Computed values

[LAK on r2SCAN geometries] indium gallium oxide (amorphous, 2 In per 1 Ga), O atom (bonded to 2 In and 1 Ga; 3.36 Å from the defect) at an O vacancy holding two H (charge 0; as two H on metals; the missing O was bonded to 2 In and 1 Ga; nearest metals Ga at 1.9 Å, In at 2.0 Å, In at 2.1 Å, In at 3.4 Å and In at 3.8 Å) (remark: such values missed their lab check; a learned potential made the glass; the structure isn't a minimum in HSE06; includes a lasting rearrangement of the glass): ¹⁷O QCC (C_Q) = 4.24 MHz
[r²SCAN] Cu (Fm-3m), ordered alloy with Ta on 1 of 16 Cu sites, neutral Cu15Ta cell of symmetry Im-3m, in tension along [110], other stresses relaxed: spacing of the Cu-Cu neighbours stretched most by the load at 0% strain in tension = 2.526 Å, spacing of the Cu-Cu neighbours stretched most by the load at 1% strain in tension = 2.558 Å, spacing of the Cu-Cu neighbours stretched most by the load at 2.5% strain in tension = 2.608 Å, spacing of the Cu-Cu neighbours stretched most by the load at 5% strain in tension = 2.692 Å, spacing of the Cu-Cu neighbours stretched most by the load at 6.2% strain in tension = 2.734 Å, spacing of the Cu-Cu neighbours stretched most by the load at 7.5% strain in tension = 2.775 Å
[HSE06 + one-dimensional multiphonon theory] HfZrO4 (Pc), point defect Sb(Hf), M_tot = 1 μ_B at q = 0, M_tot = 0 μ_B at q = -1 (remark: one charge is never the lowest (negative U); such values missed their lab check badly, and real capture can be far faster): electron-capture cross section of the 0 charge state at room temperature, direct multiphonon process = 5.7e-21 cm², electron-capture cross section of the 0 charge state at 150 K, direct multiphonon process = 1.5e-21 cm², electron-capture cross section of the 0 charge state at 450 K, direct multiphonon process = 2.8e-20 cm², direct multiphonon electron capture coefficient at room temperature for the defect in charge state 0 = 4.9e-14 cm³/s, thermal activation energy of σ_n near 300 K, electron capture at q = 0 = 0.09 eV
[r2SCAN on HSE06 geometries] C (Fd-3m), Sn on C's site next to a vacancy of C, charge 0, spin 1, about D3d symmetry, nucleus: C with 3 C at 1.51 Å and 1 Sn at 2.09 Å, with the most spin, mean of 6 alike (remark: in a test radical the isotropic part was over 25% off the all-electron value): isotropic ¹³C hyperfine coupling constant = 42.4 MHz, dipolar ¹³C hyperfine coupling constant T (A∥ = a_iso + 2T) = 14.4 MHz
[HSE06 ΔSCF on r2SCAN+rVV10 geometries] a-Al2O3 functionalized with OH at 7.2 groups/nm², Ru atom (in a molecule with no bond to the surface; bonded to 10 C) of intact adsorbed (2,4-dimethylpentadienyl)(ethylcyclopentadienyl)ruthenium, at a coverage of 0.90/nm² (remark: its lab check passed, but had no case like this; one small patch, and a learned potential made the glass; the surface is metastable, as it has a lower form; its calibration, in a metal, may not carry over; less sure for a transition metal in a compound): BE(Ru 3d5/2) relative to E_vac of the surface prior to adsorption (single-line experimental calibration) = 285.43 eV
[HSE06 at r2SCAN's lattice] MgO, (N(O)–H(i)) defect complex, charge +1, Cs but nearly C3v symmetry, local vibrational mode: the highest of 3, mainly a stretch of N-H: ν_harm = 3325 1/cm
[rev-vdW-DF2] hydroxylated m-HfO2(-111) with 2.3 terminal and 2.3 bridging OH groups per nm², band of the skeletal bend at C bonded to Mo and O (mixed with the skeletal bend at Mo bonded to five C and O; the 3rd highest in wavenumber of 4 such; one mode per cell) at the reacting site after the step Mo(CO)6 → Mo(CO)5* + CO, lateral cell size 1.3 nm² (remark: such values missed their lab check in r2SCAN+rVV10; the product may have lower forms): ν̃_harm = 382 1/cm
[HSE06] AlN, (Sc(Al)–Ti(Al)) defect complex, ground-state configuration in each charge state (remark: its two charges lie on unlike sites or axes; not checked against measurements): defect level E(0/-1) − E_v, hydrostatic strain with ΔV/V₀ = -1.5% = 4.810 eV, defect level E(0/-1) − E_v, hydrostatic strain with ΔV/V₀ = +1.5% = 4.734 eV, ε(0/-1) − E_VBM at -2% biaxial (001) strain = 5.094 eV, ε(0/-1) − E_VBM at +2% biaxial (001) strain = 4.446 eV, Fermi level above E_V at which the stable charge state changes between 0 and -1, for the lowest-energy defect orientation at -1% strain under uniaxial stress along [100] = 4.839 eV, Fermi level above E_V at which the stable charge state changes between 0 and -1, for the lowest-energy defect orientation at +1% strain under uniaxial stress along [100] = 4.723 eV
[HISS] substitutional Cl at the O site in a-InGaZnO with In:Ga:Zn = 10:1:1, O site originally coordinated by three In atoms at 2.01, 2.12 and 2.14 Å (remark: a learned potential made the glass; not checked against measurements; one site in one model; one of its charges may have a lower form; includes a lasting rearrangement of the glass): transition level (+/-) below E_c = -0.68 eV
[LAK on r2SCAN geometries] amorphous In-Ga-Zn oxide (In:Ga:Zn = 1:1:4), In atom (neighbours O at 2.11, 2.12, 2.14, 2.18 and 2.24 Å; nearest metal Zn at 3.13 Å; 2.67 Å from the defect) at interstitial H (charge +1; as a hydroxyl; nearest metals Zn at 2.4 Å, Zn at 2.4 Å, Zn at 2.4 Å, Zn at 2.6 Å and In at 2.7 Å) (remark: such values missed their lab check, which had only other elements; a learned potential made the glass; includes a lasting rearrangement of the glass): quadrupole coupling constant C_Q of ¹¹⁵In = 274 MHz, asymmetry parameter η of the electric field gradient tensor = 0.30
[RPBE//rev-vdW-DF2] dissociation of adsorbed MoO2I2 into adsorbed MoOI2 and O on CH3-precovered Mo(321) (7.2 CH3 per nm²), simulation cell of 1.11 nm² in the surface plane (remark: the saddle has no imaginary mode on a rigid slab; the layer rearranges into a higher form than its reference, and a lower one may exist; the search may have missed a lower arrangement of the layer): E_TS − E(gas-phase reactant) = -0.17 eV, change in apparent activation energy relative to the clean surface, both measured from the gas phase = 4.55 eV
[rev-vdW-DF2] Al(CH3CH(CH2)CH3)2(acac) adsorbed on Al-terminated NiAl(100), acac: acetylacetonate (remark: this method missed its lab check): E_ads (negative if bound) = -3.43 eV, formation energy referenced to solid Al and gas-phase CH4, H2O and H2 = 5.11 eV